{"formula": "Np₂UCs₃S₆", "sg": "C2/m", "xc": "r2SCAN+rVV10", "calculated E_g (insulating spin channel) [eV]": 3.05}
{"formula": "IrNiLa₄", "sg": "C2/m", "xc": "r2SCAN", "J_s [T]": 0.044, "spin polarization ratio at the Fermi level [%]": 1}
{"formula": "Au₆PdTi₂", "sg": "C2/m", "xc": "r2SCAN", "average atomic basin volume of titanium from Bader analysis [Å^3]": 10.2, "average atomic basin volume of palladium from Bader analysis [Å^3]": 16.5, "average atomic basin volume of gold from Bader analysis [Å^3]": 19.0}
{"formula": "BiSr₂PoO₆", "sg": "P2₁/c", "xc": "r2SCAN", "Bi 6s orbital occupancy per atom": 1.6, "band center ε_6s − E_F of occupied Bi states [eV]": -8.67, "Bi 6p orbital occupancy per atom": 1.2, "band center ε_6p − E_F of occupied Bi states [eV]": -4.72, "Po 6p orbital occupancy per atom": 1.6, "band center ε_6p − E_F of occupied Po states [eV]": -5.40}
{"formula": "SrPdCuGa2", "sg": "I-4m2", "xc": "r2SCAN", "density of states at the Fermi level [per eV per atom]": 0.39}
{"formula": "Rh₆RuFe", "sg": "P4/mmm", "xc": "r2SCAN", "Fe 3d orbital occupancy per atom": 6.4, "band center ε_3d − E_F of occupied Fe states [eV]": -3.67, "Ru 4d orbital occupancy per atom": 7.1, "band center ε_4d − E_F of occupied Ru states [eV]": -3.17, "Rh 4d orbital occupancy per atom": 8.2, "band center ε_4d − E_F of occupied Rh states [eV]": -3.11}
{"formula": "ZrK₂Si₃O₉", "sg": "P6₃/m", "xc": "r2SCAN", "average atomic basin volume of potassium from Bader analysis [Å^3]": 20.8, "average atomic basin volume of zirconium from Bader analysis [Å^3]": 9.9, "average atomic basin volume of silicon from Bader analysis [Å^3]": 2.8, "average atomic basin volume of oxygen from Bader analysis [Å^3]": 17.0}
{"formula": "Cu₃Y₈Si₃S₂₁", "sg": "P2₁", "xc": "r2SCAN", "magnetic moment [Bohr magnetons per atom]": 0.00}
{"formula": "Ga₂NbTi₃", "sg": "P-3m1", "xc": "r2SCAN", "plasma frequency [eV]": 2.42, "√⟨v_F²⟩ [×10⁵ m/s]": 2.35, "ρ_0 × λ [×10⁻¹⁶ Ω m²]": 22.6, "smallest principal plasma frequency [eV]": 2.16, "largest principal value of ω_p [eV]": 2.87, "resistivity × MFP along the best axis [×10⁻¹⁶ Ω m²]": 15.7}
{"formula": "SnGa₃Ag₄La₂", "sg": "P-4m2", "xc": "r2SCAN", "unscreened Drude plasma energy [eV]": 4.85, "unscreened plasma energy (minimum over polarisation directions) [eV]": 4.17, "energy of the lowest-lying plasmon [eV]": 11.89, "−ε′/ε″ (633 nm)": 0.43, "solar absorptance α_s (opaque) [%]": 38, "daylight transmittance of a 10 nm film [%]": 32}
{"formula": "Sn₂PtRh₂", "sg": "Cmc2₁", "xc": "r2SCAN", "volume [Å³/atom]": 17.0}
{"formula": "BiAu₂BaAs", "sg": "P2₁/m", "xc": "r2SCAN+rVV10", "imaginary dielectric function ε_2 (interband only) at 3 eV": 13, "imaginary dielectric function ε_2 (interband only) at 5 eV": 7.4}